Simulation summary

AlGaIrCa (R3m) by DFT-LDA → DOS within ~0.2 eV of EF 0.395 states/eV per atom, average Fermi velocity 5.474 10⁵ m/s